DFT results

Formula  Case  Method  Result
the third transition state in the aqueous cleavage of the Si-Si bond of Si(SiH3)(CH3)(OH)-SiH3 (a cluster model of silicon with carbon) by F⁻  3 further explicit waters, etchant at 1 mol/L, associative path; at this point: H transfer  ωB97M-V/SMD//B3LYP-D4  intrinsic atomic orbital charge on the central Si 1.44 e; intrinsic atomic orbital charge on the leaving Si -0.05 e
second intermediate in the aqueous cleavage of the Si-Si bond of SiH2(OH)-SiH3 (a cluster model of silicon) by F⁻  3 further explicit waters, etchant at 1 mol/L, associative path; at this point: with the bond broken and a new group on the center  ωB97M-V/SMD//B3LYP-D4  intrinsic atomic orbital charge on the central Si 1.42 e; intrinsic atomic orbital charge on the leaving Si -0.21 e; Si-F Wiberg bond order (new bond) 0.58